compound & space group & system & method & remark & result \\
\hline
Al2GaP2As & P3m1 & (11-20) surface, 5.9-Å-thick slab & optB88-vdW & - & electron affinity 5.11 eV \\
SnGeS2TeSe & - & two-dimensional crystal & DFT (PBEsol) & doubtful & work function 5.52 eV \\
Bi2Te2Se & R-3m & two-dimensional crystal, 1-layer & PBE+D3(BJ) & - & electron affinity 4.46 eV \\
NbO & Pm-3m & point defect V_Nb[0], 24-atom cell, O-rich growth conditions & MACE-MPA-0 (machine-learned potential) & - & defect formation energy -2.72 eV \\